First-principles data

rock-salt SrS, free carriers (electrons); HSE06+SOC; Seebeck coefficient at 900 K and a carrier concentration of 1e+18 cm⁻³: -636 μV/K; Seebeck coefficient at 900 K and a carrier concentration of 1e+19 cm⁻³: -438 μV/K; Seebeck coefficient at 900 K and a carrier concentration of 1e+20 cm⁻³: -245 μV/K; Seebeck coefficient at 900 K and a carrier concentration of 1e+21 cm⁻³: -88 μV/K
ZnMnO(PO4) (space group C2/c, #15); r2SCAN+U and HSE06; band center of the strongest IR absorption: 672 cm⁻¹; absolute infrared intensity of the most intense band: 1446 km/mol; infrared intensity sum: 6756 km/mol; wavenumber of the highest-lying longitudinal polar phonon: 1142 cm⁻¹
UO2(SeO3) (space group P21/m); r2SCAN+rVV10; minimum selenium–oxygen bond distance d_min: 1.72 Å; minimum uranium–oxygen bond distance d_min: 1.77 Å
BaBi2F8 (space group C2/m, #12), free carriers (electrons); HSE06+SOC; Seebeck coefficient at 300 K and a carrier concentration of 1e+18 cm⁻³: -704 μV/K; Seebeck coefficient at 300 K and a carrier concentration of 1e+19 cm⁻³: -506 μV/K; Seebeck coefficient at 300 K and a carrier concentration of 1e+20 cm⁻³: -310 μV/K; Seebeck coefficient at 300 K and a carrier concentration of 1e+21 cm⁻³: -124 μV/K
CrTiAsO6 (space group P-31c), at 300 K; r2SCAN+U; lattice thermal conductivity along the a axis within a single 100 nm grain: 8.6 W/mK; lattice contribution to the thermal conductivity along b within one grain of size 100 nm: 8.6 W/mK; κL ∥ c (within one 100 nm grain): 7.7 W/mK
Cr2VS4 (space group C2/m, #12), T = 300 K; r²SCAN; median MFP of heat-carrying phonons: 66 nm; median phonon group velocity (heat-carrying modes): 3.5 km/s; median phonon lifetime (heat-carrying modes): 18 ps
AgCuFe2O4 (space group P-6m2, #187), T = 600 K; r2SCAN+U; size of cubic forces relative to harmonic forces in per cent for classical thermal motion: 25; Γ_4ph as a percentage of Γ_total for heat-carrying phonons: 21; off-diagonal contribution to lattice thermal conductivity in percent: 5
LiBaSb (space group P63/mmc), holes; r2SCAN+SOC (remark: The undoped crystal's own electrons and holes change the coefficient by 10 μV/K or more up to 10¹⁸ per cm³ at 900 K, and the second set's often at heavier doping and lower temperature too. Those values hang on the gap, and on giving electrons and holes the same relaxation time. r2SCAN usually makes a gap too narrow. HSE06 gives these bands a gap of 1.04 eV); Seebeck coefficient at 300 K and a carrier concentration of 1e+18 cm⁻³: 399 μV/K; Seebeck coefficient at 300 K and a carrier concentration of 1e+19 cm⁻³: 213 μV/K; Seebeck coefficient at 300 K and a carrier concentration of 1e+20 cm⁻³: 73 μV/K; Seebeck coefficient at 300 K and a carrier concentration of 1e+21 cm⁻³: 21 μV/K
PdSO4 (space group C2/c, #15); r²SCAN; E_form: -1.06 eV/atom
cubic BP; r²SCAN; mean coefficient of linear thermal expansion at 1000 K: 5.9 ppm/K; mean coefficient of linear thermal expansion at 1300 K: 6.1 ppm/K
La5O2NS4 (space group C2/m, #12), T = 600 K; r²SCAN; median velocity of phonons carrying heat along the worst-conducting direction: 1.9 km/s; median lifetime of heat-carrying phonons along the direction of lowest thermal conductivity: 9.0 ps
Ba3P6O6N8 (space group P-3, #147), T = 600 K; r²SCAN; frequency at which the normalised accumulated lattice thermal conductivity for 100 nm crystallites reaches 50%: 92 cm⁻¹; frequency at which the normalised accumulated lattice thermal conductivity for 100 nm crystallites reaches 90%: 588 cm⁻¹
B33 ZrAl; r²SCAN; ωp (E ∥ a): 6.0 eV; ωp (E ∥ b): 3.3 eV; c-axis plasma frequency: 3.5 eV
Ga2VMoO6 (space group C2/c, #15); r2SCAN+U; rms atomic displacement of gallium per Cartesian direction at 298 K: 0.071 Å; rms atomic displacement of vanadium per Cartesian direction at 298 K: 0.066 Å; rms atomic displacement of molybdenum per Cartesian direction at 298 K: 0.065 Å; rms atomic displacement of oxygen per Cartesian direction at 298 K: 0.084 Å
InTeSe3 (space group P21/m, #11); r2SCAN+rVV10; volume per atom: 27.9 Å3/atom
InGaSeS2 (space group Cmc21, #36); r2SCAN+rVV10; energy above the convex hull: 0.0 meV/atom; cohesive energy per atom: 3.68 eV/atom; density: 4.66 g cm⁻³